DFT results

CHF2KO4S2 in P21/c | r2SCAN+rVV10 | band-gap shift per unit pressure 11.3 meV/GPa | calculated derivative of the band gap with respect to ln V -0.24 eV | calculated V(∂Eg^dir/∂V) -0.14 eV | bulk modulus 21.7 GPa
Ba2InRuO6 in Fm-3m | DFT (r2SCAN) | band-gap shift per unit pressure -3.3 meV/GPa | calculated derivative of the band gap with respect to ln V 0.52 eV | log-log slope of magnetic moment versus volume 0.13 | bulk modulus 156 GPa